[HSE06 + spin-orbit coupling] lanthanum(III) tungstate (C2/c), p-type conduction (remark: The holes are so heavy that they may hop rather than move in bands, which the calculation assumes): peak thermoelectric power factor per relaxation time at 300 K = 8.3 ×10¹⁰ W/(m K² s), peak thermoelectric power factor per relaxation time at 600 K = 11 ×10¹⁰ W/(m K² s), peak thermoelectric power factor per relaxation time at 900 K = 11 ×10¹⁰ W/(m K² s)
[HSE06 + spin-orbit coupling] Bi2MgF12 (P-1), p-type conduction (remark: The holes are so heavy that they may hop rather than move in bands, which the calculation assumes): peak thermoelectric power factor per relaxation time at 300 K = 6.6 ×10¹⁰ W/(m K² s), peak thermoelectric power factor per relaxation time at 600 K = 9.1 ×10¹⁰ W/(m K² s), peak thermoelectric power factor per relaxation time at 900 K = 8.8 ×10¹⁰ W/(m K² s)
[HSE06 + spin-orbit coupling] WMo2S6 (P3m1), electron transport: peak thermoelectric power factor per relaxation time at 300 K = 15 ×10¹⁰ W/(m K² s), peak thermoelectric power factor per relaxation time at 600 K = 42 ×10¹⁰ W/(m K² s), peak thermoelectric power factor per relaxation time at 900 K = 64 ×10¹⁰ W/(m K² s)
[r2SCAN + spin-orbit coupling] strontium disulfate (P-1), p-type conduction (remark: The holes are so heavy that they may hop rather than move in bands, which the calculation assumes): peak thermoelectric power factor per relaxation time at 600 K = 3.3 ×10¹⁰ W/(m K² s), peak thermoelectric power factor per relaxation time at 900 K = 2.8 ×10¹⁰ W/(m K² s)